{"formula": "an O vacancy with added H and F near the interface of amorphous SiO2 on amorphous InGaZnO4 (model 2)", "case": "1.7 Å into the amorphous SiO2 from interface 1", "xc": "HISS", "remark": "one site in one model; shallow levels aren't counted; the defect moves or rebonds away from this site", "stable charge with the Fermi level at the VBM of amorphous InGaZnO4 [e]": 2, "stable charge with the Fermi level at the CBM of amorphous InGaZnO4 [e]": 0.00}
{"formula": "V_O with 2 added F near the a-Al2O3/a-InGaZnO4 interface", "case": "0.2 Å into the a-InGaZnO4 from interface 1", "xc": "HSE06", "remark": "one site in one model; shallow levels aren't counted", "stable charge with the Fermi level at the VBM of amorphous InGaZnO4 [e]": 2, "stable charge with the Fermi level at the CBM of amorphous InGaZnO4 [e]": 0.00}
{"formula": "V_O near the a-HfO2/a-InGaZnO4 interface", "case": "2.4 Å into the a-InGaZnO4 from interface 1", "xc": "TASK", "remark": "one site in one model; shallow levels aren't counted; includes a wider rearrangement of the stack; a lower structure may be missing", "stable charge with the Fermi level at the VBM of amorphous InGaZnO4 [e]": 2, "stable charge with the Fermi level at the CBM of amorphous InGaZnO4 [e]": 0.00}